* HgAgNi8Hf2 (space group P-4m2), SL with (m, n) = (1, 1): r²SCAN density of states within about 0.4 eV of the Fermi level 0.670 states/eV per atom
* Hf2YN3 (space group P-3m1): PBEsol density of states within about 0.4 eV of the Fermi level 0.248 states/eV per atom
* GaCoFeGe (space group P4/mmm), SL with (m, n) = (2, 2): r²SCAN density of states within about 0.4 eV of the Fermi level 0.681 states/eV per atom, spin polarisation near the Fermi level -35.86 %, largest spin moment on one atom 1.825 μB
* Zr8NiPtGa2 (space group P422): HSE03 density of states within about 0.4 eV of the Fermi level 0.998 states/eV per atom